According to rev-vdW-DF2, 5-atom Pd cluster supported on α-cristobalite SiO2(101) with a single-silanol density of 4.9 nm⁻² (best structure from the search, no reaction with the substrate) (remark: the same calculation in r2SCAN+rVV10 missed its lab check; may include a change of the surface itself; a cluster changed between flat and heaped in this method; the flat form isn't level) has a binding energy per atom against isolated adatoms (positive if bound) of 0.96 eV, an energy to detach one atom as an isolated adatom of 1.40 eV, an energy per atom relative to the bulk metal of 1.91 eV and a binding energy per atom against free atoms (positive if bound) of 2.11 eV.
According to HSE06 ΔSCF on r²SCAN geometries, a Ga atom (neighbours O at 1.78, 1.84, 1.92 and 1.93 Å; nearest metal Ga at 2.73 Å; 2.01 Å from the defect) at an O vacancy (charge +2; the missing O was bonded to 1 Ga and 2 Zn; nearest metals Ga at 2.0 Å, Ga at 3.0 Å, Zn at 3.0 Å, Zn at 3.0 Å and Ga at 3.1 Å) in a-InGaZnO4 obtained at a quenching rate of 270 K ps⁻¹ (remark: not checked against measurements; a learned potential made the glass; includes a lasting rearrangement of the glass; without the cell's charged background, about 0.2 eV higher per unit of positive charge) has a core-level Ga 2p binding-energy shift (relative to its element's mean in the defect-free film) of 0.82 eV.
At the r²SCAN+rVV10 level, an unsupported 6-cation-layer (100) slab cleaved from ferroelectric o-HfO2 (Pca21) (polar axis along c, each face with 2 extra O in peroxide form per 25 Å² surface cell) (remark: not checked against measurements) shows an effective coordination number in cation layer 1 (counted from the surface, mean of both faces) of 6.6, an effective coordination number in cation layer 2 (counted from the surface, mean of both faces) of 6.5 and an effective coordination number in cation layer 3 (counted from the surface, mean of both faces) of 6.7.
At the transition-state theory on optB88-vdW//r²SCAN+rVV10 level, the reaction MoCl5 → MoCl4* + Cl* at a full inhibitor layer of acetone (bound by acetone → C3H5O* + ½ H2; 4.6 per nm²), less one molecule per cell, on bare Mo(110) (1.54 nm² cell, gas at 10 Pa) (remark: not checked against measurements; from a constrained structure, not a true saddle; other bonds change too; the inhibitors move aside, over an unknown barrier; with estimated vibrations) shows a Arrhenius activation energy of the reaction from the adsorbed state (400 °C) of 1.11 eV, a log10 of the rate constant of the reaction from the adsorbed state in s⁻¹ (400 °C) of 4.9, a log10 of the reverse rate constant in s⁻¹ (400 °C) of 8.7 and a log10 of the forward rate per site in s⁻¹, ignoring the reverse reaction (400 °C) of 4.0.
According to ωB97X-D3(BJ), gaseous SnCl2(NH2) (name: amidodichlorotin) has a Hirshfeld charge on the Sn atom of 0.49 e, a Hirshfeld charge on each Cl atom of -0.21 e, a Hirshfeld charge on the amido ligand of -0.08 e, a Hirshfeld spin population on the Sn atom of 0.53, a Hirshfeld spin population on each Cl atom of 0.12 and a Hirshfeld spin population on the amido ligand of 0.23.
At the B2GP-PLYP-D3(BJ)//ωB97X-D3(BJ) level, gaseous ScOF (name: fluorooxoscandium) (remark: not checked against measurements) shows a vertical ionization energy of 10.23 eV, an adiabatic ionization energy of 9.50 eV, a vertical electron affinity of 1.14 eV, an adiabatic electron affinity of 1.25 eV and an anion vertical detachment energy of 1.26 eV.
According to ωB97M-V//ωB97X-D3(BJ), the gas-phase dissociation PhCN⁻ → Ph + CN⁻ (parent molecule: benzonitrile) (remark: not checked against measurements) has a dissociation energy at 0 K of 1.93 eV.
According to r²SCAN, an In atom (bonded to 6 O; 3.93 Å from the defect) at an O vacancy (charge +2; the missing O was bonded to 1 Ga and 3 Zn; nearest metals Zn at 2.1 Å, Ga at 2.3 Å, Zn at 2.5 Å, Zn at 2.6 Å and Zn at 3.1 Å) in amorphous 1:3:6 indium-gallium-zinc oxide (remark: such values missed their lab check, which had only other elements; a learned potential made the glass; includes a lasting rearrangement of the glass) has a quadrupole coupling C_Q of ¹¹⁵In of 138 MHz and a field-gradient asymmetry η of 0.28.
According to r²SCAN, an O atom (bonded to 1 In, 1 Ga and 2 Zn; 3.24 Å from the defect) at an O vacancy holding one H (charge +1; as H on metal; the missing O was bonded to 1 Ga and 2 Zn; nearest metals Ga at 1.8 Å, Zn at 2.0 Å, Zn at 2.5 Å, Zn at 3.5 Å and Zn at 3.7 Å) in amorphous In-Ga-Zn oxide (In:Ga:Zn = 1:1:2) (remark: such values missed their lab check; a learned potential made the glass) has a quadrupole coupling C_Q of ¹⁷O of 3.69 MHz and a field-gradient asymmetry η of 0.79.
At the PBE0-D3(BJ)//ωB97X-D3(BJ) level, the product adduct in the gas-phase ligand-exchange reaction of IrCl3 with Si2H6 to give IrHCl2 and SiH3SiH2Cl (total spin 1) (remark: not checked against measurements; strong spin-orbit coupling is left out) shows an enthalpy at 298 K relative to the separated reactants of -150.6 kJ/mol.
At the ωB97M-V//ωB97X-D3(BJ) level, the gas-phase dissociation Si(NH2)(OMe)⁻ → Si(OMe)⁻ + NH2 (remark: not checked against measurements; more diffuse functions might bind the anion more; the ion is at best metastable) shows a dissociation energy at 0 K of 3.55 eV.
According to GGA-PBEsol, rutile TiO2 with 1 Ti replaced by Sn in a supercell of 8 formula units ((110) film clamped to the lattice of IrO2, space group P1, the ideal rutile cell's axes a ≤ b, single domain at 0 K and fixed strain) (remark: the same calculation in r2SCAN+rVV10 missed its lab check; the cell is polar, so this may be a frozen ferroelectric's response; undoped rutile TiO2 comes out much too soft) has a mean static permittivity of 206, a static permittivity normal to the film of 95.9, a static permittivity along a of 204, a static permittivity along b of 231 and a static permittivity along c of 182.
According to r²SCAN, the wurtzite polymorph of GaN (film orientation (0001), biaxial strain 0%, switching path: uniform, via layered hexagonal) (remark: not checked against measurements) has a switching barrier of 577.3 meV per formula unit.
At the r²SCAN+rVV10 level, monoclinic ZrO2 (P21/c) alloyed with Sc and Ta at 12.5% and 12.5% of the metal sites, respectively (fully relaxed, single Zr24Sc4Ta4O64 SQS) shows a density of 6.213 g/cm³ and an effective polar phonon frequency of 347 cm-1.
At the GGA-PBEsol level, the anatase polymorph of TiO2 ((001)-oriented film under +0.5% biaxial strain, space group I41/amd) (remark: not checked against measurements) shows a strain energy relative to the stress-free cell of 1.4 meV per formula unit and a mean in-plane stress (positive if tensile) of 1.4 GPa.
At the r²SCAN+rVV10 level, one Sb atom on free-standing nanoporous graphene with a F-terminated one-ring pore (6 C atoms removed, 6 rim atoms each bonded to one F) (remark: not checked against measurements; a trap on the path costs more to leave; the highest hop lies on one face, not in the crossing; assumes that the spin changes freely) shows a barrier to pass through the sheet from where it lands of 1.63 eV.
According to r²SCAN, the Σ7 (321)[-111] symmetric tilt grain boundary in diamond-cubic C has a radius of the largest interstitial hole, to the nearest nucleus of 1.83 Å.
According to r²SCAN, Li on Ru's site in amorphous Ru50Ta50 (mean over sites) (remark: a learned potential made the glass) has a Bader charge of Li of 0.81 e, a Bader volume of Li of 2.8 Å³, a magnetic moment of Li of 0.0 μB and a distance from Li to its nearest atom of 2.43 Å.
At the ωB97M-V//ωB97X-D3(BJ) level, the gas-phase insertion pathway from WCl5 + SiH2 to W(SiH2Cl)Cl4 (remark: this method missed its lab check on transition metals' reaction enthalpies; strong spin-orbit coupling is left out; the bond is only partly broken in the product) shows a reaction enthalpy at 298 K of -251.8 kJ/mol, a Gibbs energy of reaction at 100 °C and 1 bar of -193.9 kJ/mol, a Gibbs energy of reaction at 200 °C and 1 bar of -178.3 kJ/mol, a Gibbs energy of reaction at 300 °C and 1 bar of -162.9 kJ/mol and a Gibbs energy of reaction at 400 °C and 1 bar of -147.6 kJ/mol.
According to r²SCAN, a Si vacancy near the interface of HfO2 on Si(001) (4.6 Å into the Si from interface 1, the upper (001) face of Si against HfO2, at a site bonded to 4 Si) (remark: one site in one model; shallow levels aren't counted; the defect moves or rebonds away from this site) has a stable charge with the Fermi level at the VBM of Si of 0.00 e and a stable charge with the Fermi level at the CBM of Si of -1 e.
According to transition-state theory on rev-vdW-DF2//r²SCAN+rVV10, tricarbonyl(cycloheptatriene)molybdenum adsorbed on TiN(111), with a full layer of O in the places of the next N, and H on one O in three (0.93 nm² cell, gas at 10 Pa) (remark: not checked against measurements) has a log10 of the equilibrium fractional coverage by the intact molecule, ignoring reactions (250 °C) of -7.2.
At the PBEsol ΔSCF on HSE06 geometries level, an O atom (bonded to 1 Si at 1.66 Å and 1 P at 1.66 Å with an angle of 152°; bonded to the added P; 0.1 Å into the Si0.75Ge0.25 from the Si0.75Ge0.25/SiO2 interface at the channel's upper face) at a Si dangling bond (backed by one Ge, one O and one Si) with P in place of the Si (charge 0; 0.5 Å into the Si0.75Ge0.25 from the Si0.75Ge0.25/SiO2 interface at the channel's upper face) in a stack of HfO2/SiO2 on Si0.75Ge0.25(001) strained to Si (remark: atoms' shifts narrowly missed their lab check; one small model of the interface; the alloy is an ordered stand-in; includes this model's interface dipole) shows a core-level O 1s binding-energy shift (relative to the mean line inside the amorphous SiO2 on the channel's upper face without the defect) of -0.88 eV, an initial-state part of the O 1s shift (relative to the mean line inside the amorphous SiO2 on the channel's upper face without the defect) of 0.39 eV and a final-state (screening) part of the O 1s shift (relative to the mean line inside the amorphous SiO2 on the channel's upper face without the defect) of -1.27 eV.
At the HSE level, As on Si's site in 4H-SiC (P63mc) (in its lowest form at each charge) (remark: not checked against measurements) shows a change in formation energy at a hydrostatic volume change of -1.5% (charge +1, Fermi level at the valence band top) of 41 meV, a change in formation energy at a hydrostatic volume change of +1.5% (charge +1, Fermi level at the valence band top) of -40 meV, a change in formation energy at -2% biaxial strain in the (001) plane (charge +1, Fermi level at the valence band top) of 181 meV, a change in formation energy at +2% biaxial strain in the (001) plane (charge +1, Fermi level at the valence band top) of 2 meV, a change in formation energy at -1% strain under uniaxial stress along [100] (charge +1, Fermi level at the valence band top) of 87 meV and a change in formation energy at +1% strain under uniaxial stress along [100] (charge +1, Fermi level at the valence band top) of 18 meV.
At the ωB97M-V//ωB97X-D3(BJ) level, gaseous HfF4 (name: hafnium tetrafluoride) shows a F 2p share of the orbital emptied by vertical ionization of 99 % and a root-mean-square radius of the orbital emptied by vertical ionization of 2.0 Å.
At the ωB97M-V//ωB97X-D3(BJ) level, the gas-phase dissociative electron attachment e⁻ + WF6(NHMe2) → WF5(NHMe2)⁻ + F (remark: not checked against measurements) shows a thermochemical threshold energy at 0 K of 2.08 eV.
According to PBEsol on HSE06 geometries, Cl incorporated on the N sublattice (Cl_{N}) in wurtzite aluminum nitride (P63mc) (charge +1, spin 1/2, about Cs symmetry, nucleus: Al with 4 N at 1.86 to 1.90 Å, 4.91 Å from the atom with the most spin, mean of 2 alike) has a quadrupole coupling eQVzz/h of ²⁷Al of 2.27 MHz and a net spin on the atom (in its Voronoi cell) of 0.011 electrons.
At the rev-vdW-DF2 level, BH on Ir(111) (periodic surface cell of 1.03 square nanometres) shows a work function (1.0 per nm²) of 5.76 eV, a mean Bader charge per adsorbate (1.0 per nm²) of 0.30 e, a work function (3.9 per nm²) of 5.79 eV, a mean Bader charge per adsorbate (3.9 per nm²) of 0.32 e, a work function (7.8 per nm²) of 5.78 eV and a mean Bader charge per adsorbate (7.8 per nm²) of 0.34 e.
At the HSE level, interstitial H near the interface of nitrided SiO2 on the polar faces of 4H-SiC (1.0 Å into the 4H-SiC from interface 1, the Si face, (0001), of 4H-SiC against nitrided SiO2, bonded to 1 C + 1 Si at charge +1, bonded to 2 Si at charge -1) (remark: one site in one model) shows a net spin moment (charge state 0) of 1 μB, a length of the H atom's shortest bond, to C (charge state 0) of 1.097 Å, an intrinsic atomic orbital (IAO) charge of the H atom (charge state 0) of 0.14 e and a largest Hirshfeld spin of one atom, on Si (charge state 0) of 0.41 μB.
According to RPBE on r²SCAN geometries, Ge in solid solution in hexagonal tantalum disilicide (P6222) (chemical potentials bounded by the elemental phases or spontaneous vacancy formation, competing compounds not considered) (remark: not checked against measurements) has an equilibrium activation energy of diffusion as an interstitial, from its most stable site (Ta-rich) of 5.54 eV and an equilibrium activation energy of diffusion as an interstitial, from its most stable site (Si-rich) of 4.88 eV.
At the CCSD(T)//ωB97X-D3(BJ) level, the gas-phase dissociative electron attachment e⁻ + Zr(vinyl)Cl3 → ZrCl3⁻ + C2H3 (remark: not checked against measurements; a ground state's spin is unsure) shows a thermochemical threshold energy at 0 K of 1.95 eV.
At the r²SCAN-D4//ωB97X-D3(BJ) level, the gas-phase dissociative ionization e⁻ + SF4Br → SF4⁺ + Br + 2 e⁻ (remark: not checked against measurements; a species has a lower, rearranged form; the neutral has a lower form) shows a thermochemical threshold energy at 0 K of 11.13 eV.
According to rev-vdW-DF2//r²SCAN+rVV10, TiCl4 adsorbed on a full inhibitor layer of acetylacetone (enol) (bound by Hacac → C5H7O2* + ½ H2; 2.5 per nm²), less one molecule per cell, on bare Ru(0001) (1.57 nm² cell) (remark: not checked against measurements) has a molecular adsorption energy (negative if bound) of -1.14 eV.